| compound | system | theory | remark | ⁶⁷Zn NQCC (C_Q) [MHz] |
|---|---|---|---|---|
| InGaZnO$_4$ in the amorphous phase | Zn atom (bonded to 4 O; 3.33 Å from the defect) at an O vacancy holding one H (charge -1; as H on metal; the missing O was bonded to 1 Ga and 2 Zn; nearest metals Ga at 1.7 Å, Zn at 1.9 Å, Zn at 2.1 Å, Ga at 3.2 Å and Ga at 3.6 Å) | LAK on r²SCAN geometries | such values missed their lab check; a learned potential made the glass; it may ionize in a larger cell; metals trap two of the electrons, and in HSE06 such forms are almost never as stable as charge +1 | 31.7 |